Computed values

trigonal Cd2SeTe (space group P3m1, No. 156), under 2 GPa pressure / bond-order (force field) (remark: without LO-TO splitting) / highest-frequency Γ mode without LO–TO splitting: 225 1/cm